Calculated properties

rhombohedral diindium trioxide, neutral interstitial hydrogen, 40-site supercell, μ_O at the O-rich limit
functional: MACE-MPA-0 (machine-learned potential)
formation energy: 0.2 eV

AuBe5-type Cu₅Zr, neutral vacant copper site (16-fold site), 24-site supercell, μ_Zr at the Zr-rich limit
functional: LDA
remark: doubtful: it includes the strain energy of another functional's geometry
formation energy: 2.2 eV

InGa2AlAs4 (space group P3m1), neutral As vacancy (next to 3 Ga and 1 In), 32-atom cell, from the pure elements
functional: PET-OMat-S (machine-learned potential)
formation energy: 2.6 eV

Pt₂Se₃Te, neutral platinum-on-tellurium antisite defect in a sheet, 24 atoms per supercell, pure elements as reference
functional: r2SCAN
formation energy: 1.3 eV

CeNiAs (space group P63/mmc), neutral Ni vacancy, 24-atom cell, from the pure elements
functional: MACE-MPA-0 (machine-learned potential)
formation energy: 0.7 eV

MnFe3 (space group P4/mmm), neutral Mn vacancy, 32-atom cell, Mn-rich
functional: PBEsol
formation energy: 2.3 eV

B1 scandium(III) nitride, neutral vacant scandium site, 32-site supercell, μ_N at the N-rich limit
functional: r2SCAN
remark: doubtful: it includes the strain energy of another functional's geometry
formation energy: 5.6 eV

SnIn₂Ag₄Sb (space group Pmm2, orthorhombic), neutral vacant tin site, 32 atoms per supercell, pure elements as reference
functional: r2SCAN+rVV10
remark: doubtful: it includes the strain energy of another functional's geometry
formation energy: 0.3 eV

BiSbTe₂ (space group P3m1, trigonal), neutral vacant bismuth site (site 1 of 3), 36 atoms per supercell, pure elements as reference
functional: PBE+D3
remark: doubtful: it includes the strain energy of another functional's geometry
formation energy: 1.7 eV

Zr₄Hf (space group P6̄m2, hexagonal), neutral vacant hafnium site, 40-site supercell, μ_Hf at the Hf-rich limit
functional: r2SCAN
remark: doubtful
formation energy: 2.6 eV

VNbN₂ (space group Pmm2, orthorhombic), neutral niobium-on-vanadium antisite defect, 32 atoms per supercell, pure elements as reference
functional: r2SCAN
formation energy: 0.0 eV

AlIn₂P₃ (space group P3m1, trigonal), neutral phosphorus-on-aluminum antisite defect, 24 atoms per supercell, pure elements as reference
functional: PBEsol+D3(BJ)
remark: doubtful: it includes the strain energy of another functional's geometry
formation energy: 2.5 eV